Simulation summary

cubic diamond (carbon), substitutional Li, defect charge -1, total spin 1, approximate point group Cs by PBEsol on HSE06 geometries -> net spin magnetization summed over all C sites 1.80 electrons, net spin magnetization summed over all Li sites 0.20 electrons